Computed values

compound	symmetry	case	functional	remark	local moment on the Si atom (charge 0, in its PAW sphere) [μB]	local moment on the Si atom (charge -2, in its PAW sphere) [μB]	local moment on the Si atom (charge -4, in its PAW sphere) [μB]
rhombohedral YOF	R-3m	Si on F's site	r²SCAN	this charge state isn't settled	0.26	0.25	-0.01